Crystal & Space group & System & Method & Remark & Result \\
\hline
RbMoCl6 & R-3m, #166 & - & optPBE-vdW & - & magnetic moment 0.12 μB/atom \\
Nb5W4Mo & P4/mmm & (110) surface, 9.1 Å film & r²SCAN & - & work function Φ 4.62 eV \\
BaSr3Zn2 & C2/m & neutral H interstitial, 36-atom cell, from the pure elements & r²SCAN & - & defect formation energy -0.78 eV \\
V3Cr4W & Im-3m, #229 & - & RPA@r²SCAN & - & mixing enthalpy with respect to Im-3m V3W5 and Im-3m V3Cr5 10.32 meV atom⁻¹ \\
PtInF6 & P-1, #2 & point defect H_i×, 32-atom cell, from the pure elements & LDA & doubtful: it includes the strain energy of another functional's geometry & defect formation energy -1.33 eV \\
HfZrTi2S8 & C2/m, #12 & - & HISS & - & calculated bandgap 1.52 eV \\
Mg2HgZnS4 & P3m1, #156 & (11-20) slab, 8.0 Å film & PET-MAD-S 1.6+D3(BJ) (machine-learned potential) & - & surface energy γ 0.59 J m-2 \\
Li4RuH6 & R-3c & neutral Li vacancy (6-fold site), 44-atom cell & GGA-PBEsol & - & net magnetic moment of the simulation cell (spin only) 1 Bohr magnetons; largest atomic spin magnetic moment 0.240 Bohr magnetons \\